InAl2As3 (P3m1); r2SCAN meta-GGA; unit-cell edge length a 4.101 Å; cell parameter along the c axis 20.29 Å
Ta5W3 (110) surface (P4/mmm), 6.8 Å slab; optB88-vdW (remark: doubtful: it includes the strain energy of another functional's geometry); surface energy per unit area 3.02 J/m2
Ti6IrPd (Pm-3), substitutional Co on the Ir site, 1 out of 4; r2SCAN meta-GGA; unit-cell edge length a 5.007 Å; average distance from the dopant site to its 12 nearest neighbors 2.770 Å; relative change in volume per atom -0.648 %
Ru4RhAl5 (P4/m); r2SCAN+SOC; DOS within ~0.2 eV of EF 0.657 states/eV per atom
YScSb2 (P-3m1), neutral Sb interstitial, 36 atoms/cell; r2SCAN meta-GGA; displacement d_max of the most displaced host atom 0.361 Å
TiCl2 (titanium dichloride) (R3m), 2D sheet, 4-layer slab; DFT-LDA; valence band maximum below the vacuum level 4.47 eV
BaNbRhAs2 (I-4m2), (100) surface, 8.2 Å film; r2SCAN meta-GGA; surface energy per unit area 1.15 J/m2
Ba4AsBr5 (100) surface (Immm), 4.9 Å slab; r2SCAN+rVV10; valence band maximum below the vacuum level 3.81 eV
TaWCN (P-6m2); DFT (PBEsol); compression modulus 369 GPa
Ta2MoSi2 (100) surface (P4/mbm), 6.5 Å slab; HSE06 hybrid DFT; electron affinity (EA) 4.40 eV
Ca6HfSe8 (Fm-3m); r2SCAN meta-GGA; average volume per atom 27.3 Å3/atom
PdNi2InSb (11-20) surface (P3m1), 4.2 Å slab; HSE12s; computed band-gap energy 0.00 eV